Calculated properties

With MACE-MPA-0 (machine-learned potential), we obtain for AgPd2AuIn2 [P3m1, #156] a mean atomic volume of 18 Å³/atom.

Calculations on diantimony triselenide [Immm, #71] with PBE yield a mean density of states in a window of roughly ±0.2 eV centred on EF of 0.586 states/eV per atom.

With PBE, we obtain for Pd7Ga3 [C2/m] (-2% biaxial strain in the (001) plane) a mean atomic volume of 15 Å³/atom.

With rev-vdW-DF2, we obtain for NiCl2 [R-3m] (on the lattice of NiBr2) a magnetic moment of 0.7 Bohr magnetons per atom.